Computed values

Within LDA on r2SCAN geometries, the stacking fault (1,2) on (0001) in SiC in P63mc (4H polytype, Zhdanov numbers counted towards the Si face) is found to have a −eΔφ across the fault, going toward the cation face (φ = electrostatic potential) of 0.060 eV.